Calculated properties

Ni5Ge [Cmme], no spin / DFT (PBEsol) / density of electronic states g(E) within roughly 0.4 eV on either side of the Fermi level: 1.425 states/eV per atom / energy with respect to the ferromagnetically initialized state: 0.24 meV per Ni atom
Al9Cu4Ni2 [P-3m1], at 15 GPa / optB88-vdW / density of electronic states g(E) within roughly 0.4 eV on either side of the Fermi level: 0.215 states/eV per atom
Ta2P [Pnma] / AM05 / density of electronic states g(E) within roughly 0.4 eV on either side of the Fermi level: 0.553 states/eV per atom
U2Ru3Al [P63/mmc] / HSE06 hybrid DFT / density of electronic states g(E) within roughly 0.4 eV on either side of the Fermi level: 0.910 states/eV per atom
La3YSc2O6 [C2/m], +0.5% uniaxial strain along [001] / DFT (PBEsol) / density of electronic states g(E) within roughly 0.4 eV on either side of the Fermi level: 0.337 states/eV per atom / E_strained − E_unstrained: 0.203 meV atom⁻¹ / uniaxial stress σ (positive in tension): 0.695 GPa
Pd3V [Pm-3m], spins parallel / DFT (PBEsol) / density of electronic states g(E) within roughly 0.4 eV on either side of the Fermi level: 1.002 states/eV per atom / near-E_F spin polarization: 75.71 % / maximum site-projected spin moment: 1.295 μB
Co9ZnGa2 [P4/mmm] / DFT (PBEsol) / density of electronic states g(E) within roughly 0.4 eV on either side of the Fermi level: 1.431 states/eV per atom / near-E_F spin polarization: -75.23 % / maximum site-projected spin moment: 1.574 μB
Pd3Fe2 [Cmcm], spins parallel / DFT (PBEsol) / density of electronic states g(E) within roughly 0.4 eV on either side of the Fermi level: 0.906 states/eV per atom / near-E_F spin polarization: -64.60 % / maximum site-projected spin moment: 2.958 μB